DFT results

initially bare Al(111), then modified (added F: 4.8 per nm²), recoil ejection of AlF from the surface, kick along the outward normal to the group AlF as a whole with ligands that it shared with its neighbours, which has 8 Al-Al and 1 F-Al bonds to the surface and whose Al lies 4.36 Å below the highest atom, 0.83 nm² cell at 0 K; r2SCAN; mean length of its Al–Al bonds with the surface prior to the kick: 2.89 Å; F–Al internuclear separation for the bond holding it to the surface before the recoil is applied: 1.72 Å; d_Al–F (intragroup, before kick): 2.03 Å; sum of Bader charges over the group's atoms prior to recoil: -0.49 e; q_Bader of the kicked Al (before the kick): 0.43 e; mean Bader charge on the bonded Al neighbors before the kick: 0.35 e